DFT results

* bare Ge(100), with buckled dimers (p(2×2)), surface Ge atom (bonded to 3 Ge, and to Al of the adsorbate; 0.3 Å below the adsorbate-free surface's top heavy atom) beside intact adsorbed AlMe2Cl, coverage 0.78 per nm²: r2SCAN on r2SCAN+rVV10 geometries (remark: at best metastable, as a reacted form is lower) atoms-in-molecules (AIM) charge on Ge in the ground state -0.37 e, final-state partial charge on Ge from Bader analysis, including the charge of the core hole -0.59 e
* rutile GeO2 in P42/mnm, Co on Ge's site, charge -1, atom: Ge with 6 O at 1.85 to 1.92 Å, 2.8 Å from the defect: r²SCAN QTAIM atomic charge of Ge in the ground state 2.58 e, Bader charge difference Δq of Ge (defective minus pristine crystal) 0.00 e